Relaxed structures from a DFT study of a free-standing (001) film of 6 cation layers cut from antipolar orthorhombic (Pbca) ZrO2; indexed on a 10.1 × 5.3 × 5.1 Å cell, with 2 HF taken up on each face per 53 Å² cell

They can include metastable forms, forms that only their symmetry keeps from distorting, and reference structures, such as a clean host or a free molecule. Many lattices were held, and may come from another functional. Learned potentials proposed many of the starting structures, and made any amorphous part.

A film (4 F, 4 H, 48 O and 24 Zr atoms), relaxed in r2SCAN+rVV10:
80
Lattice="5.2627 0 0 0 10.0684 0 0 0 30.5" pbc="T T F"
H 2.313 5.545 7.019
H 4.936 9.579 7.011
F 4.451 6.272 7.285
F 1.822 8.847 7.284
O 1.812 5.09 7.707
O 4.442 10.031 7.707
O 1.974 1.932 8.554
O 4.606 3.119 8.555
Zr 0.263 6.187 8.93
Zr 2.894 8.932 8.93
Zr 0.128 1.349 9.006
Zr 2.759 3.701 9.006
O 1.956 7.215 9.574
O 4.588 7.904 9.574
O 3.984 5.277 10.083
O 1.353 9.842 10.083
O 3.882 0.275 10.177
O 1.25 4.776 10.177
O 0.585 2.078 10.991
O 3.216 2.973 10.991
Zr 2.476 6.215 11.418
Zr 5.108 8.903 11.418
Zr 2.434 1.147 11.474
Zr 5.065 3.903 11.474
O 0.67 7.145 12.054
O 3.301 7.974 12.053
O 4.015 0.236 12.701
O 1.383 4.814 12.701
O 3.908 5.283 12.699
O 1.276 9.835 12.698
O 2.001 2.084 13.43
O 4.633 2.965 13.43
Zr 0.18 1.176 13.996
Zr 2.812 3.873 13.996
Zr 0.199 6.205 13.974
Zr 2.83 8.912 13.974
O 1.999 7.142 14.575
O 4.63 7.975 14.575
O 3.898 0.239 15.251
O 1.267 4.81 15.252
O 4.006 5.273 15.252
O 1.375 9.844 15.252
O 0.643 2.108 15.928
O 3.275 2.941 15.928
Zr 2.443 1.171 16.529
Zr 5.074 3.877 16.529
Zr 2.461 6.21 16.508
Zr 5.093 8.907 16.508
O 0.64 7.118 17.073
O 3.272 7.999 17.073
O 3.997 0.248 17.805
O 1.365 4.801 17.805
O 3.889 5.269 17.802
O 1.258 9.847 17.802
O 1.972 2.109 18.449
O 4.603 2.939 18.449
Zr 0.207 6.18 19.03
Zr 2.839 8.937 19.029
Zr 0.165 1.181 19.085
Zr 2.797 3.867 19.086
O 2.056 7.11 19.512
O 4.687 8.006 19.512
O 4.022 5.307 20.326
O 1.391 9.808 20.326
O 3.919 0.241 20.42
O 1.288 4.806 20.421
O 0.685 2.179 20.929
O 3.316 2.868 20.93
Zr 2.513 6.382 21.496
Zr 5.144 8.735 21.497
Zr 2.378 1.15 21.574
Zr 5.009 3.895 21.574
O 0.666 6.965 21.949
O 3.297 8.152 21.948
O 0.829 0.055 22.797
O 3.462 4.995 22.796
F 3.457 1.233 23.216
F 0.821 3.805 23.218
H 0.326 0.513 23.481
H 2.965 4.542 23.489

A film (4 F, 4 H, 48 O and 24 Zr atoms), relaxed in r2SCAN+rVV10:
80
Lattice="5.2627 0 0 0 10.0684 0 0 0 31.2" pbc="T T F"
H 2.311 5.533 7.031
H 4.925 9.566 7.014
F 4.447 6.259 7.295
F 1.821 8.826 7.292
O 1.809 5.075 7.716
O 4.437 10.015 7.716
O 1.97 1.917 8.56
O 4.602 3.103 8.561
Zr 0.26 6.171 8.939
Zr 2.891 8.915 8.939
Zr 0.124 1.333 9.014
Zr 2.756 3.685 9.014
O 1.952 7.199 9.585
O 4.584 7.888 9.584
O 3.981 5.261 10.092
O 1.349 9.827 10.092
O 3.878 0.258 10.186
O 1.247 4.759 10.187
O 0.582 2.062 10.999
O 3.213 2.956 10.999
Zr 2.472 6.198 11.428
Zr 5.104 8.886 11.427
Zr 2.43 1.13 11.483
Zr 5.061 3.887 11.484
O 0.666 7.128 12.066
O 3.297 7.957 12.064
O 4.011 0.219 12.711
O 1.379 4.797 12.713
O 3.903 5.266 12.709
O 1.272 9.819 12.707
O 1.997 2.068 13.44
O 4.628 2.948 13.438
Zr 0.176 1.16 14.005
Zr 2.809 3.857 14.006
Zr 0.195 6.187 13.986
Zr 2.826 8.895 13.983
O 1.994 7.125 14.587
O 4.625 7.957 14.586
O 3.895 0.22 15.259
O 1.262 4.792 15.266
O 4.003 5.256 15.263
O 1.371 9.828 15.26
O 0.638 2.091 15.941
O 3.273 2.924 15.935
Zr 2.441 1.155 16.536
Zr 5.069 3.861 16.544
Zr 2.457 6.193 16.52
Zr 5.09 8.889 16.516
O 0.637 7.101 17.087
O 3.271 7.979 17.088
O 3.996 0.231 17.81
O 1.361 4.786 17.824
O 3.884 5.252 17.812
O 1.259 9.828 17.809
O 1.974 2.095 18.453
O 4.594 2.923 18.467
Zr 0.197 6.167 19.042
Zr 2.84 8.931 19.043
Zr 0.169 1.163 19.087
Zr 2.792 3.853 19.105
O 2.051 7.105 19.532
O 4.686 7.995 19.53
O 4.016 5.288 20.331
O 1.39 9.8 20.338
O 3.914 0.241 20.426
O 1.291 4.808 20.44
O 0.683 2.171 20.907
O 3.29 2.877 20.986
Zr 2.51 6.382 21.492
Zr 5.142 8.737 21.516
Zr 2.37 1.141 21.599
Zr 5.023 3.866 21.583
O 0.671 6.975 21.981
O 3.289 8.145 21.951
O 0.805 0.075 22.808
F 3.496 5.092 22.791
F 3.488 1.103 23.215
O 0.671 3.661 23.307
H 0.222 0.598 23.378
H 0.647 4.04 24.186

A film (4 F, 4 H, 48 O and 24 Zr atoms), relaxed in r2SCAN+rVV10:
80
Lattice="5.2627 0 0 0 10.0684 0 0 0 31.1" pbc="T T F"
H 4.717 5.971 6.994
H 2.545 5.672 7.913
O 4.376 6.16 7.872
F 1.938 8.861 7.863
O 1.836 5.125 8.31
F 4.41 0.027 8.355
O 1.97 1.943 9.167
O 4.609 3.105 9.182
Zr 0.253 6.178 9.538
Zr 2.889 8.913 9.547
Zr 0.128 1.346 9.629
Zr 2.753 3.711 9.608
O 1.964 7.207 10.185
O 4.605 7.918 10.161
O 3.978 5.277 10.701
O 1.352 9.836 10.69
O 3.884 0.261 10.802
O 1.245 4.765 10.796
O 0.58 2.066 11.598
O 3.211 2.968 11.604
Zr 2.467 6.203 12.035
Zr 5.105 8.897 12.032
Zr 2.437 1.142 12.086
Zr 5.058 3.895 12.085
O 0.664 7.135 12.665
O 3.3 7.964 12.66
O 4.012 0.226 13.32
O 1.376 4.803 13.319
O 3.901 5.273 13.315
O 1.274 9.827 13.308
O 1.997 2.075 14.042
O 4.627 2.954 14.042
Zr 0.177 1.166 14.609
Zr 2.807 3.863 14.609
Zr 0.194 6.195 14.589
Zr 2.827 8.902 14.586
O 1.995 7.131 15.186
O 4.625 7.966 15.188
O 3.894 0.228 15.866
O 1.262 4.8 15.867
O 4.002 5.263 15.867
O 1.371 9.833 15.864
O 0.639 2.097 16.542
O 3.27 2.93 16.542
Zr 2.438 1.16 17.143
Zr 5.069 3.867 17.143
Zr 2.456 6.199 17.122
Zr 5.088 8.897 17.121
O 0.636 7.108 17.687
O 3.267 7.988 17.687
O 3.992 0.237 18.419
O 1.36 4.791 18.419
O 3.884 5.259 18.416
O 1.253 9.837 18.415
O 1.967 2.099 19.063
O 4.598 2.928 19.063
Zr 0.202 6.17 19.643
Zr 2.834 8.926 19.643
Zr 0.16 1.17 19.699
Zr 2.791 3.858 19.699
O 2.051 7.101 20.127
O 4.682 7.996 20.127
O 4.017 5.298 20.94
O 1.385 9.798 20.94
O 3.914 0.231 21.034
O 1.282 4.797 21.035
O 0.68 2.169 21.543
O 3.31 2.858 21.543
Zr 2.507 6.372 22.112
Zr 5.139 8.725 22.113
Zr 2.372 1.141 22.188
Zr 5.004 3.885 22.188
O 0.662 6.956 22.565
O 3.292 8.142 22.564
O 0.825 0.045 23.412
O 3.458 4.985 23.411
F 3.452 1.227 23.83
F 0.815 3.797 23.832
H 0.322 0.503 24.096
H 2.964 4.533 24.106
